WMn₂B₄ (Immm, orthorhombic) was studied in DFT (PBEsol), where its DOS within ~0.2 eV of EF equals 0.339 states/eV per atom, its spin polarisation in the vicinity of the Fermi level equals -36.13 % and its largest single-site spin moment (m_max) equals 1.701 μB.
Mn3Si (Pm-3n) (no spin) was studied in DFT (PBEsol), where its DOS within ~0.2 eV of EF equals 1.674 states/eV per atom and its energy difference ΔE with respect to the ferromagnetically initialised state equals 8.45 meV per Mn atom.
Within DFT-LDA, IrPt₂PdSi₄ (Pm, monoclinic) is found to have a DOS within ~0.2 eV of EF of 0.238 states/eV per atom.
Within HSE06 hybrid DFT, Ca₂N₂Br (C2/c, monoclinic) (+1% biaxial strain in the (010) plane) (remark: doubtful: the average over energy may be far from the value at the Fermi level itself, and can even change the other way) is found to have a DOS within ~0.2 eV of EF of 0.119 states/eV per atom.
Co4Ni (Immm) (+2% biaxial strain in the (100) plane, other dimensions held) was studied in DFT (PBEsol), where its DOS within ~0.2 eV of EF equals 1.147 states/eV per atom, its spin polarisation in the vicinity of the Fermi level equals -73.59 %, its largest single-site spin moment (m_max) equals 1.667 μB and its mean biaxial stress (tension positive) equals 10.11 GPa.
HfTiIr₂Co₂Ga₂ (P-4m2, tetragonal) was studied in HSE06 hybrid DFT, where its DOS within ~0.2 eV of EF equals 0.213 states/eV per atom, its spin polarisation in the vicinity of the Fermi level equals 99.02 % and its largest single-site spin moment (m_max) equals 1.566 μB.
Within DFT (PBEsol), RuFe2Al3 (P4/mmm) is found to have a DOS within ~0.2 eV of EF of 0.944 states/eV per atom, a spin polarisation in the vicinity of the Fermi level of -51.26 % and a largest single-site spin moment (m_max) of 0.774 μB.
Within HSE06 hybrid DFT, Y₃Zn₂Ga (P-3m1, trigonal) (+1.6% biaxial strain in the (0001) plane) is found to have a DOS within ~0.2 eV of EF of 0.606 states/eV per atom, an E_strain of 5.774 meV/atom and a mean biaxial stress (tension positive) of 2.345 GPa.